Computed values

| formula | symmetry | case | method | remark | result | expt. |
|---|---|---|---|---|---|---|
| zinc and zirconium co-doped GaN, hexagonal BN-like polymorph with planarity enforced, 16.7% and 16.7% of cation sites respectively | - | ε_xx = ε_yy = -2% referred to the wurtzite phase's (0001) plane, one SQS realization, Ga32Zn8Zr8N48 | r²SCAN+rVV10 | not checked against measurements | a 3.201 Å; unit-cell parameter c 5.261 Å | - |
| layered hexagonal (held flat) GaN with Be on 12.5% of the cation sites and Si on 12.5% of the cation sites | - | stress-free, one quasi-random Ga36Be6Si6N48 cell | r2SCAN | not checked against measurements | a 3.211 Å; unit-cell parameter c 4.734 Å | - |
| polar orthorhombic (Pca21) HfO2 with Ba on 6.25% of the cation sites and W on 6.25% of the cation sites | - | stress-free, one quasi-random Hf28Ba2W2O64 cell | r2SCAN | not checked against measurements | a 5.326 Å; unit-cell parameter b 5.091 Å; unit-cell parameter c 5.121 Å | - |
| Na-Sc codoped zincblende ZnO with 25% and 25% of the cations replaced, respectively | - | zero stress, one Zn24Na12Sc12O48 special quasirandom structure (SQS) | PBEsol | not checked against measurements | a 4.722 Å | - |
| rutile-phase TiO2 containing 1 Sc in place of Ti and 1 Cl in place of O per 16 formula units | - | minimum-energy configuration among those examined, no residual stress, sp. gr. Cm, rutile parent-cell axes (a ≤ b) | r²SCAN+rVV10 | not checked against measurements; the rutile cell can't hold a distortion that may lower it | lattice constant a 4.648 Å; b lattice parameter 4.648 Å; c-axis length 2.983 Å; formula-unit volume 32.20 Å3; maximum deviation from 90° of the angles between lattice vectors 2.3 deg | - |
| tetragonal TiO2 | P42/mnm | rutile-type | PBEsol | - | lattice constant a 4.592 Å; c-axis length 2.939 Å | a = 4.594, c = 2.959 Å (rutile) |
| cubic CoAl | Pm-3m | at a constant hydrostatic pressure of 8 GPa | RPBE | - | lattice constant a 2.832 Å | CoAl (CsCl type, Pm-3m) at ambient pressure: a = 2.86 Å |
| Na-Ga codoped zincblende ZnO with 8.33% and 8.33% of the cations replaced, respectively | - | zero stress, one Zn40Na4Ga4O48 special quasirandom structure (SQS) | LDA | not checked against measurements | a 4.517 Å | - |
| Si-substituted Pca2₁ Hf0.75Zr0.25O2, 6.25% of cation sites | - | zero stress, one Hf23Zr7Si2O64 special quasirandom structure (SQS) | LDA | not checked against measurements | a 5.216 Å; unit-cell parameter b 4.957 Å; unit-cell parameter c 4.978 Å | - |
| magnesium and silicon co-doped Al0.67Sc0.33N, hexagonal BN-like polymorph with planarity enforced, 4.17% and 4.17% of cation sites respectively | - | zero stress, one Al28Sc16Si2Mg2N48 special quasirandom structure (SQS) | LDA | not checked against measurements | a 3.416 Å; unit-cell parameter c 4.216 Å | - |
| (Pb, H) co-doped rutile TiO2 (1 Ti-site Pb and 2 interstitial H in 16 f.u.) | - | lowest-energy arrangement identified, zero stress, space group P1, ideal rutile cell setting with a ≤ b | PBEsol | not checked against measurements; the rutile cell can't hold a distortion that may lower it | lattice constant a 4.591 Å; b lattice parameter 4.730 Å; c-axis length 3.000 Å; formula-unit volume 32.55 Å3; maximum deviation from 90° of the angles between lattice vectors 1.8 deg | - |
| (Sc, Ta) co-doped SrZrO3 perovskite (1 Sc and 1 Ta on Zr sites per 8 f.u.) | - | lowest-energy configuration found, zero stress, space group P-1, pseudocubic axes with a ≤ b ≤ c | LDA | not checked against measurements | lattice constant a 4.032 Å; b lattice parameter 4.039 Å; c-axis length 4.041 Å; formula-unit volume 65.80 Å3; mean angle subtended at a shared anion by adjacent octahedral cations 155.3 deg; maximum deviation from 90° of the angles between lattice vectors 0.5 deg | - |
| layered Ruddlesden-Popper perovskite Ba4Hf3O10 | - | (001) epilayer, biaxial strain +2%, SG I4/mmm, ideal R-P axes, a ≤ b | r²SCAN+rVV10 | not checked against measurements; functionals give different space groups | lattice constant a 4.246 Å; b lattice parameter 4.246 Å; c-axis length 29.726 Å; formula-unit volume 267.89 Å3; mean angle subtended at a shared anion by adjacent octahedral cations 179.2 deg | - |
| layered hexagonal (held flat) ZnO with Li on 4.17% of the cation sites and Sc on 4.17% of the cation sites | - | stress-free, one quasi-random Zn44Li2Sc2O48 cell | r²SCAN+rVV10 | not checked against measurements | a 3.418 Å; unit-cell parameter c 4.442 Å | - |
| zinc blende ZnO doped with La on 8.33% of cation sites, charge-compensated by cation vacancies on 4.17% of cation sites | - | zero stress, one Zn42La4O48 special quasirandom structure (SQS) | LDA | not checked against measurements | a 4.538 Å | - |
| Ga+Gd co-substituted rocksalt AlN (cation-site fractions: 12.5% Ga, 12.5% Gd) | - | zero stress, one Al36Ga6Gd6N48 special quasirandom structure (SQS) | PBEsol | not checked against measurements | a 4.228 Å | - |